{"formula": "elementary step RuO3* → RuO2* + O* on I-covered Ru(0001) with 5.9 preadsorbed I atoms per nm²", "case": "1.02 nm² of surface per periodic cell", "xc": "RPBE//rev-vdW-DF2", "remark": "the saddle has no imaginary mode on a rigid slab", "reaction barrier measured from the adsorbed reactant [eV]": 0.19, "reverse activation barrier from the separately adsorbed products [eV]": 1.13, "change in transition-state energy from the clean surface, with both energies relative to the gas [eV]": 2.08}
{"formula": "amorphous HfO2 with 6.7×10¹⁴ OH/cm²", "case": "reaction O-[C4H12NSi]* + Hf(NEtMe)4 → O-Hf(NEtMe)3* + [C4H12NSi]NEtMe (Hf(NEtMe)4 = tetrakis(ethylmethylamido)hafnium) at a full inhibitor layer of bis(dimethylamino)dimethylsilane (bound by SiMe2(NMe2)2 + H* → SiC4H12N* + C2H7N; 1.7 per nm²), cell footprint 1.19 nm²", "xc": "ωB97M-V//r²SCAN+rVV10", "remark": "not checked against measurements; a higher saddle may lie on the way; from a constrained structure, not a true saddle; one patch of a glass that a learned potential made; other bonds change too; the true top may be higher", "saddle-point energy relative to the isolated reactants [eV]": 0.75, "reaction barrier from the adsorbed state [eV]": 1.93}
{"formula": "InGaZnO4 (amorphous, quench rate = 3 K/ps)", "case": "O atom (bonded to 2 In, 1 Ga and 1 Zn; 3.18 Å from the defect) at an O vacancy (charge +2; the missing O was bonded to 1 In, 1 Ga and 1 Zn; nearest metals Zn at 2.3 Å, Zn at 2.8 Å, Ga at 3.0 Å, Ga at 3.0 Å and In at 3.2 Å)", "xc": "HSE06 on r²SCAN geometries", "remark": "such values missed their lab check; a learned potential made the glass", "¹⁷O C_Q [MHz]": -2.47}
{"formula": "fluorinated monoclinic ZrO2(-111), with 18.0 F per nm²", "case": "band of the Zr-F stretch of F bonded to two Zr (mixed with the antisymmetric Zr-F stretch of F bonded to three Zr; skeletal bend at Zr bonded to five F and three O; 6 modes per cell), cell covering 1.3 square nanometres", "xc": "GGA-PBEsol", "remark": "not checked against measurements; less sure, as it couples to atoms that were held", "IR intensity per cell with the field normal to the surface [km/mol]": 59}
{"formula": "a-Al2O3 with OH coverage of 7.2 nm⁻²", "case": "surface Al atom (bonded to 3 O, and to S of the adsorbate; 1.7 Å below the adsorbate-free surface's top heavy atom) beside reacted atomic S (turned into HOS (with OH from the slab, on Al)), surface coverage 0.90 nm⁻²", "xc": "r²SCAN on r²SCAN+rVV10 geometries", "remark": "one small patch, and a learned potential made the glass; the surface is metastable, as it has a lower form; other products may be lower", "Bader charge on Al in the ground state [e]": 2.43, "QTAIM charge of Al in the presence of the core hole, including the hole's charge [e]": 2.68}
{"formula": "bare Mo(110)", "case": "reaction Si(OH)(OtBu)3 → Si(OH)(OtBu)2* + OtBu* (Si(OH)(OtBu)3 = tris(tert-butoxy)(hydroxy)silane), 1.12 nm² cell, gas at 10 Pa", "xc": "transition-state theory on rev-vdW-DF2//r²SCAN+rVV10", "remark": "this method missed its lab check on sticking probabilities; crowded by its periodic images; the adsorbed molecule has a nearly broken bond; with estimated vibrations", "Arrhenius activation energy at 250 °C, relative to the adsorbed state [eV]": 0.17, "log10 of the rate constant from the adsorbed state in s⁻¹ at 250 °C": 10.9}
{"formula": "α-MgPd3", "sg": "I4/mmm", "case": "r2SCAN structure", "xc": "LAK + Boltzmann transport with a constant mean free path", "remark": "not checked against measurements", "three-axis-averaged transverse orbital Δρ/ρ(0) at Bℓ = 100 T nm (ℓ the mean free path) [%]": 2.6, "three-axis-averaged transverse orbital Δρ/ρ(0) at Bℓ = 1000 T nm (ℓ the mean free path) [%]": 55, "longitudinal orbital MR (three-axis average, field × mean free path = 100 T nm) [%]": 1.0, "longitudinal orbital MR (three-axis average, field × mean free path = 1000 T nm) [%]": 17}
{"formula": "reaction SiH2SiH2* → 2 SiH2* on Si-terminated hexagonal MoSi2(10-11)", "xc": "RPBE//rev-vdW-DF2", "remark": "not checked against measurements", "ΔrE for separately adsorbed species [eV]": -0.35}
{"formula": "(Gd,Si):HfO2, tetragonal P42/nmc, 12.5% Gd plus 6.25% Si cation-site substitution with compensating vacancies on 3.12% of O sites", "case": "unstressed, disorder represented by a single Hf26Gd4Si2O62 quasirandom cell", "xc": "r²SCAN", "remark": "not checked against measurements; the tetragonal cell is distorted, and is tetragonal only on average", "shortest cell edge in the pseudocubic setting [Å]": 5.119, "intermediate pseudo-cubic cell parameter [Å]": 5.122, "length of the longest pseudocubic cell edge [Å]": 5.170}
{"formula": "wurtzite-structure ZnO (10-10) facet taken from the bare state to a surface loading of 17.9 H atoms per nm²", "case": "removal of one surface atom as H2O(g), simulation cell with a 1.34 nm² cross-section parallel to the surface", "xc": "HSE06//r²SCAN+rVV10", "remark": "not checked against measurements; a rebuilt layer, which a real surface needn't reach; an upper bound", "ΔE_rem (minimum over sites found, any ligands supplied by the surface) [eV]": 0.42}
{"formula": "InN", "sg": "P63mc", "case": "Ge on In's site at the I2 stacking fault on (0001), charge +1", "xc": "PBEsol on r²SCAN geometries", "remark": "not checked against measurements", "dopant segregation energy at the site closest to the fault plane, taken from the side of the polar fault with the lower dopant energy, negative values meaning segregation is favored [eV]": 0.119, "dopant segregation energy at the most favorable site near the fault, taken from the side of the polar fault with the lower dopant energy, negative values meaning segregation is favored [eV]": 0.004}
{"formula": "gaseous Ru(OMe)3", "case": "name: trimethoxoruthenium", "xc": "ωB97M-V//ωB97X-D3(BJ)", "ground-state 2S + 1 value": 2}